Calculated properties

* K₂NiWO₂(PO₄)₂ (space group No. 92): r2SCAN+U (remark: the magnetic order is undecided) largest atomic moment 1.73 μB, magnetisation 0.10 T, lead of parallel spins over the best other order 0.0 meV per magnetic atom
* GeTe (space group No. 198): DFT-r2SCAN net magnetic moment 0.00 μB per atom
* Ge₃Ir₂Te₃ (space group No. 148): r2SCAN+rVV10 volume 22.6 Å³ per atom
* Y2RhSe (space group R-3m), (10-17) surface: DFT-r2SCAN surface energy 0.89 J/m²
* BiAuSe2 (space group P2/m), (001) surface: r2SCAN+rVV10 ionization potential 5.82 eV
* ErNiSi (space group Pnma): DFT-r2SCAN bulk modulus 124 GPa
* CaMnSiO5 (space group C2/c), neutral O vacancy: DFT-r2SCAN change of the net moment by a vacancy 0.00 μB
* Cs₁₀Ge₄Te₃ (space group No. 160): r2SCAN+rVV10 bulk modulus 11 GPa
* HgVO3 (space group P-1): r2SCAN+rVV10 net magnetic moment 0.00 μB per atom
* La5Ge2As2 (space group P-3m1): r2SCAN+D4 formation energy -1.19 eV per atom
* BSe (space group No. 36): r2SCAN+D4 shear modulus 33 GPa, Young's modulus 78 GPa
* fergusonite YNbO4 (space group C2/c): DFT-r2SCAN net magnetic moment 0.00 μB per atom